DFT results

Crystal	Symmetry	System	Functional	Result
ordered ZnGeAs$_{1.5}$P$_{0.5}$	Fmm2	-	r2SCAN+D4	net magnetization 0.00 Bohr magnetons per atom
KY(SeO$_3$)$_2$	Pnma	-	HSE06, on the structure from r2SCAN, of the electrons alone, at long wavelengths	Δn (HSE06) 0.099; refractive index n (HSE06) 1.683
Na2SnAs2	P-4m2	-	r2SCAN+rVV10	volumetric mass density 4.24 g cm⁻³; formation energy with respect to competing phases 97 meV/atom; atomisation energy per atom 2.73 eV/atom; electronic DOS g(E$_F$) 0.15 per eV per atom
Y$_2$GeCl$_2$	R-3m	temperature: 600, bands: hse06	Boltzmann transport with scattering in proportion to the density of states (r2SCAN's bands fitted to HSE06's, with spin-orbit coupling)	thermoelectric power of the undoped compound at 600 K, with relaxation time inversely proportional to the density of states -227 μV/K
Sn2TeI2	R-3m	-	r2SCAN+rVV10	static k value 91.7
ScCl2F	Immm	-	r2SCAN+rVV10 with independent particles and HSE06's gap	electronic contribution to the relative permittivity at the independent-particle level 3.12; Abbe number 32.9; variation of the optical absorption onset with polarisation 0.69 eV; α(589 nm) 0.00 per μm
Li2Al3O4N	R-3m	-	DFT-r2SCAN	absorption length at 30.4 nm (TDDFT) 23.9 nm; absorption length at 58.4 nm (TDDFT) 4.8 nm; reflectivity at 30.4 nm (TDDFT) 1.04 %; reflectivity at 58.4 nm (TDDFT) 34.3 %
Si5H4	Imm2	-	DFT-r2SCAN	hole effective mass in the heaviest direction 9.66 m0; energy separation to the next band at the valence band maximum 0.22 eV; minimum interband spacing to the next-higher band over near-edge electron states 0.56 eV; smallest energy separation to the next band among states near the valence band maximum 0.18 eV
KNaAl$_2$O(BO$_3$)$_2$	C2	-	DFT-r2SCAN	static k value 6.7
PuCo$_6$Ni$_6$B$_6$	R-3m	-	DFT-r2SCAN	shear modulus 119.9 GPa; modulus of elasticity in tension 304 GPa
Li$_7$Mg$_4$N$_5$	R-3m	-	DFT-r2SCAN	volumetric mass density 2.16 g cm⁻³; formation energy with respect to competing phases 50 meV/atom; atomisation energy per atom 3.26 eV/atom
BaP2O5F2	C2	-	DFT (LDA)	cell volume per atom 13.1 Å³/atom